Task: estimate the hybrid DFT (HSE06) result for substitutional Pt on the Zn site in ordered Mg0.125Zn0.875Se [#216] (alloy with ordered site occupancy, 4b crystallographic site with 4 adjacent selenium atoms, 2.47 Å away on average) (remark: a charge may not be stable).
Answer: lowest stable charge -2 e